Simulation summary

When the etch step (*N)2(*NH)Ti(NH2) + HF(g) + H2O(g) → (*N)2(*NH)TiF + H2O(g) + NH3(g) (HF replacing NH2, with H2O as the proton's relay; Ti in place of the reacting Si atom) on β-Si₃N₄(0001) surface with 6.0 NH₂ groups and 6.0 NH groups per nm² (supercell cross-section 1.50 nm²) is calculated with RPBE//r²SCAN+rVV10 (remark: not checked against measurements; a proton is already shared or passed in the adsorbed state), the ΔE_ads of the co-adsorbed reactant pair (negative if favorable) is -1.03 eV.
When an O atom (bonded to 2 H, and to W of the surface) of intact adsorbed H2O on bare (110)-oriented tungsten surface (adsorbate coverage of 0.88 per nm²) is calculated with RPBE ΔSCF on r²SCAN+rVV10 geometries (remark: its lab check passed, but had no case like this), the EB(O 1s) (EF = 0, calibrated to one experimental line) is 533.66 eV.
When an added F atom (bonded to 1 In at 2.21 Å and 2 Hf at 2.28 to 2.35 Å; 2.3 Å into the amorphous HfO2 from the interface) at an O vacancy with added F (charge +1; 2.3 Å into the amorphous HfO2 from the interface) in a stack of a-HfO₂/a-In₂O₃ stack is calculated with PBEsol ΔSCF on HSE06 geometries (remark: atoms' shifts narrowly missed their lab check; one small model of the interface), the F 1s core-level binding energy referenced to the a-In₂O₃ VBM (calibrated against one experimental line) is 683.60 eV.
We ran transition-state theory on RPBE//r²SCAN+rVV10 on the reaction O-SiI3* + H2O → O-SiI2(OH)* + HI (co-reactant's ligand exchange; following O-H* + SiI4 → O-SiI3* + HI; the grafted Si is bonded to one O of the surface) on α-cristobalite SiO₂(101) with a single-silanol surface concentration of 4.9 × 10¹⁴ cm⁻² (slab area 1.63 nm² per cell) (remark: r2SCAN+rVV10 missed its lab check on barriers) and found that its log10 of the barrier-crossing rate in s⁻¹ per vacant site from the gas phase at 100 °C and 1 Torr is -8.4, its log10 of the barrier-crossing rate in s⁻¹ per vacant site from the gas phase at 200 °C and 1 Torr is -6.5, its log10 of the barrier-crossing rate in s⁻¹ per vacant site from the gas phase at 300 °C and 1 Torr is -5.2, its log10 of the barrier-crossing rate in s⁻¹ per vacant site from the gas phase at 400 °C and 1 Torr is -4.3, its lg(k/s⁻¹) for passage over the barrier from the adsorbed state at 100 °C is -2.0 and its lg(k/s⁻¹) for passage over the barrier from the adsorbed state at 200 °C is 0.8.
When an O atom (bonded to 4 In; 2.84 Å from the defect) at interstitial H (charge -1; as a hydroxyl; nearest metals In at 2.5 Å, In at 2.6 Å, In at 2.7 Å, In at 2.8 Å and In at 2.9 Å) in amorphous In2O3 is calculated with LAK on r²SCAN geometries (remark: such values missed their lab check; a learned potential made the glass; it may ionize in a larger cell; metals trap two of the electrons, and in HSE06 such forms are almost never as stable as charge +1; includes a lasting rearrangement of the glass), the ¹⁷O NMR quadrupolar coupling parameter C_Q is -2.90 MHz.
When O₃* → O₂* + O* on Ir(111) precovered with 2.9 PF₃/nm² (cell cross-section 1.03 nm^2) is calculated with optB88-vdW//rev-vdW-DF2 (remark: the same calculation in rev-vdW-DF2 missed its lab check on clean surfaces' barriers; a stray imaginary mode, so a lower structure may lie near; an adsorbed state may be short-lived; it may split as it lands; no saddle, as the path falls straight to the products; the top lies below the separated reactants or products), the barrier along the proposed path, relative to the adsorbed reactant is -0.02 eV.
We ran r²SCAN ΔSCF on r²SCAN+rVV10 geometries on an S atom (bonded to C, and to Si and Ti of the surface) of intact adsorbed COS on clean C54-TiSi₂(001) (adsorbate coverage of 0.64 per nm²) (remark: its lab check passed, but had no case like this; the thin slab distorts; the surface is metastable, as it has a lower form; partly dissociated, with a bond stretched by over 18%) and found that its EB(S 2p3/2) (EF = 0, calibrated to one experimental line) is 162.22 eV.
When a bilayer of GaSe-type Ga2SSe (S-Ga-Ga-Se from the bottom) on ZrS2 in AbC CaaC stacking (stacking listed bottom to top, anions in uppercase, layers strained to a common in-plane lattice constant) is calculated with rev-vdW-DF2 (remark: not checked against measurements), the electrostatic potential difference (vacuum above minus vacuum below) is 403.7 mV.